At the r2SCAN on HSE06 geometries level, a vanadium substitutional on B in c-BN (charge 0, spin 1, about Td symmetry, nucleus: B with 4 N at 1.56 to 1.57 Å, 4.42 Å from the atom with the most spin, mean of 12 alike) (remark: in a test radical the isotropic part was over 25% off the all-electron value) shows a ¹¹B Fermi contact term A$_{iso}$ of -0.01 MHz and an axial part b of the boron-11 hyperfine tensor (where A∥ = a + 2b) of 0.27 MHz.
At the r2SCAN with HSE06 band edges level, a B substitutional on Ga in AlGa$_{7}$As$_{8}$ in F$\bar{4}$3m (ordered alloy structure, 4a position with 4 bonds to As averaging 2.46 Å in the host, growth conditions minimizing the defect formation energy, μ − μ(element) = -0.24 eV for B and -0.9 eV for Ga) (remark: not checked against measurements) shows a defect formation energy at the valence band maximum (q = 0) of 1.07 eV and a formation energy ΔE$_{f}$ with the Fermi level at the center of the bandgap of 1.07 eV.
At the r2SCAN on r2SCAN+rVV10 geometries level, a surface Si atom (bonded to 3 Si, and to Si of the adsorbate; level with the adsorbate-free surface's top heavy atom) beside reacted SiH2 (turned into SiH3 (with H from the slab, on Si)) on Si(111) surface with each outermost Si atom capped by one H atom (adsorbed at a surface density of 0.87 × 10¹⁴ per cm²) (remark: other products may be lower) shows a ground-state QTAIM charge of Si of -0.11 e and a final-state Bader charge of Si, including the core-hole charge of -1.58 e.
At the LAK on r2SCAN geometries level, a Ga atom (neighbours O at 1.84, 1.91, 1.91, 1.96 and 2.06 Å; nearest metal Zn at 2.82 Å; 4.31 Å from the defect) at an O vacancy holding one H (charge 0; as H on metal; the missing O was bonded to 2 Ga and 1 Zn; nearest metals Ga at 1.7 Å, Ga at 1.9 Å, Zn at 2.0 Å, Zn at 3.1 Å and Ga at 3.3 Å) in amorphous oxide of Ga and Zn in the atomic ratio 2:1 (remark: not checked against measurements; a learned potential made the glass; it may ionize in a larger cell; the isotropic part lacks core polarization; this form is never the stable one in HSE06) shows a ⁶⁹Ga isotropic hyperfine coupling constant of 94.0 MHz, a ⁶⁹Ga hyperfine tensor principal component with the smallest absolute value of 92.0 MHz, an intermediate-magnitude principal value of the ⁶⁹Ga hyperfine tensor of 92.0 MHz and a ⁶⁹Ga hyperfine coupling A$_{zz}$ (largest-magnitude principal value) of 100 MHz.
At the rev-vdW-DF2//r2SCAN+rVV10 level, the removal of one surface atom as RuF2(g) on (0001) surface of ruthenium with a quarter monolayer of oxygen in a (2×2) array of hcp hollows, following uptake of 15.9 fluorine atoms per square nanometer (1.01 nm² surface cell) (remark: not checked against measurements; a rebuilt layer, which a real surface needn't reach; an upper bound) shows a lowest removal energy found among the sites, with any ligands supplied by the surface of 4.04 eV.
At the PW6B95-D3(BJ)//ωB97X-D3(BJ) level, the gas-phase protolysis WH2Cp2 + CH3CH(CH3)OH → WH(CH3CH(CH3)O)Cp2 + H2 (remark: the same calculation in ωB97M-V missed its lab check on transition metals' reaction enthalpies) shows a ΔH$_{rxn}$ at 298 K of 10.4 kJ mol⁻¹.
At the r2SCAN on HSE06 geometries level, a Si substitutional on Zr adjacent to the O vacancy in monoclinic ZrO$_{2}$ in P2$_{1}$/c (S = 1/2 center of charge -1 and roughly C1 symmetry, on the O site coordinated by 3 Zr at 2.09 Å on average) shows a spin population summed over all O atoms of 0.25 electrons, a spin population summed over all Si atoms of 0.48 electrons and a spin population summed over all Zr atoms of 0.27 electrons.
According to BEEF-vdW on rev-vdW-DF2 geometries, an ordered monolayer of the silanetriol C18H40O3Si (O-H* + R-Si(OH)3 → O-Si(OH)2R* + H2O, R = octadecyl) on hydroxylated α-phase Al$_{2}$O$_{3}$ (1$\bar{1}$02) bearing 4.1/nm² terminal OH and 4.1/nm² bridging OH (packing density 4.11 molecules/nm², 1 per supercell) (remark: this kind of calculation missed its lab check; such changes were mostly too negative; the silanes aren't cross-linked) has a WF shift vs. uncoated substrate (flat-band vacuum-level step) of -0.15 eV.
At the r2SCAN + transition-state theory level, oxygen vacancy in amorphous In–Ga–Zn–O (In:Ga:Zn = 2:3:1) (site-averaged) (remark: a learned potential made the glass; not checked against measurements; leaves out hops that are too fast for the theory, which lowers the mean) shows an order of magnitude (log10) of the per-second rate of the vacancy's lowest-barrier move at 400 °C, charge state +2 of 7.8.
At the ωB97M-V/C-PCM//B3LYP-D4 level, the aqueous oxidation of the Ge-Ge bond of Ge(OH)2-Ge on an edge of a ten-atom cage cut from germanium and capped with H, as on a (100) face (a cluster model of germanium) by H2O2 (3 additional explicit water molecules, 1 M etchant, single-step oxidation) (remark: this method missed its lab check; the change with temperature is unreliable; ωB97M-V's barriers for Ge and SiGe are far above those from measured etch rates) shows a log10(k$_{Eyring}$/s⁻¹) per bond at 80 °C with 1 mol/L etchant of -7.8.
At the PBEsol on r2SCAN geometries level, Ga substituted at the Zr position in non-crystalline Zr$_{41}$Si$_{11}$N$_{48}$ (site-averaged) (remark: not checked against measurements; a learned potential made the glass) shows an E$_{sub}$ (vs. bulk Ga and bulk Zr) of 3.22 eV.
According to TASK, a silicon dangling bond bonded to three C with N substituted for the silicon atom, near the interface of SiO$_{2}$ on 4H-SiC(11$\bar{2}$0) (d = 0.8 Å into 4H-SiC from interface 2) (remark: one site in one model; a metastable level in HSE06; the same calculation in HSE06 missed its lab check) has a thermodynamic charge-state transition energy (0/-1) measured from the valence band top of 4H-SiC of 2.77 eV and a thermodynamic charge-state transition energy (-1/-2) measured from the valence band top of 4H-SiC of 2.94 eV.